formula; symmetry; case; functional; remark; result
Fe₂La₃O₁₀; C2/m, #12; -; r2SCAN+U; -; "vibrational free energy at 50 K 59 meV/atom; vibrational free energy at 100 K 57 meV/atom; vibrational free energy at 200 K 46 meV/atom; vibrational free energy at 298 K 27 meV/atom; vibrational free energy at 600 K -68 meV/atom; vibrational free energy at 1000 K -250 meV/atom"
Ga₂Ir; Cmcm, #63; -; r2SCAN with spin–orbit coupling; The undoped crystal's own electrons and holes change the coefficient by 10 μV/K or more up to 10²¹ per cm³ at 300 K, up to 10²¹ at 600 K and up to 10²¹ at 900 K, and the second set's often at heavier doping and lower temperature too. Those values hang on the overlap, and on giving electrons and holes the same relaxation time. HSE06 gives these bands no gap; "intrinsic Seebeck coefficient at 300 K with DOS scattering 1 μV K⁻¹; intrinsic Seebeck coefficient at 600 K with DOS scattering 4 μV K⁻¹; intrinsic Seebeck coefficient at 900 K with DOS scattering 8 μV K⁻¹"
AuGeLu; P6₃mc, #186; -; DFT (r2SCAN); -; electronic density of states N(EF) with SO coupling 0.12 per eV per atom
O₆Sb₂W; P1̄, #2; p-type transport; r2SCAN with spin–orbit coupling; -; "Seebeck coefficient at 300 K and a carrier concentration of 1e+18 cm⁻³ 622 μV K⁻¹; Seebeck coefficient at 300 K and a carrier concentration of 1e+19 cm⁻³ 424 μV K⁻¹; Seebeck coefficient at 300 K and a carrier concentration of 1e+20 cm⁻³ 231 μV K⁻¹; Seebeck coefficient at 300 K and a carrier concentration of 1e+21 cm⁻³ 75 μV K⁻¹"
C₁₂H₆N₂O₄Pb; Pmn2₁, #31; -; r2SCAN+rVV10; without LO-TO splitting; ω_max(Γ) 3231 cm-1
CuGaO₄Rh; P4₁22, #91; -; DFT (r2SCAN); -; "one-dimensional rms displacement of Cu atoms at 298 K 0.105 Å; one-dimensional rms displacement of Ga atoms at 298 K 0.068 Å; one-dimensional rms displacement of Rh atoms at 298 K 0.056 Å; one-dimensional rms displacement of O atoms at 298 K 0.071 Å"
O₁₀Sr₄Zr₃; I4/mmm, #139; negative charge carriers (e⁻); HSE06 with spin–orbit coupling; -; "maximum power factor per unit relaxation time (PF/τ) at 300 K 5.7 ×10¹⁰ W/(m K² s); maximum power factor per unit relaxation time (PF/τ) at 600 K 14 ×10¹⁰ W/(m K² s); maximum power factor per unit relaxation time (PF/τ) at 900 K 29 ×10¹⁰ W/(m K² s)"
Ca₂MgO₆Pt; P2₁/c, #14; -; DFT (r2SCAN); -; "vibrational free energy at 50 K 63 meV/atom; vibrational free energy at 100 K 62 meV/atom; vibrational free energy at 200 K 53 meV/atom; vibrational free energy at 298 K 37 meV/atom; vibrational free energy at 600 K -49 meV/atom; vibrational free energy at 1000 K -220 meV/atom"